compound & space group & case & theory & reciprocal of the direction-averaged inverse hole effective mass [m₀] \\
\hline
monoclinic ordered Mg$_{0.125}$Zn$_{0.875}$O & Pm, no. 6 & -0.8% uniaxial strain along [010] & DFT-LDA & 0.558 \\